Simulation summary

crystal, space group, method, magnetization M [μB/atom]
MnTaO2N, "Cc, #9", r2SCAN+rVV10, 0.0
KTaN2, Pna21, DFT (r2SCAN), 0.0